Calculated properties

| Crystal | Symmetry | Case | experimental value | Method | Calculated band gap [eV] |
|---|---|---|---|---|---|
| Nb2CS2 | R-3m | - | Nb2CS2 (MXene): band gap = 0 eV (a metal, no gap) | vdW-DF-cx | 0.00 |
| BaPb6 | Cmcm | - | - | r²SCAN | 0.00 |
| CdNb2O6 | C2/m | -1.2% biaxial strain in the (001) plane | - | PBEsol | 3.37 |
| TiTeSe2 | Pm | - | - | r2SCAN+D3(BJ) | 0.00 |
| LiVRuSi | F-43m | - | - | HSE06 | 0.98 |
| Cs3RbNa2BiAs | P3m1 | - | - | HSE06 | 0.55 |
| Nb2Ga3 | Cmcm | - | - | PBEsol | 0.00 |
| HfTi5C4 | P3m1 | at 12 GPa | - | r2SCAN+SOC | 0.00 |
| NiCu3Al4 | Cmmm | - | - | PBEsol | 0.00 |
| LiBa2AuAs2 | P-6m2 | - | - | HSE06 | 0.00 |
| W3Ru2Ni | P4/mmm | - | - | HSE06 | 0.00 |
| Pb4SrTe5 | R-3m | +0.8% biaxial strain in the (0001) plane | - | PBEsol | 0.88 |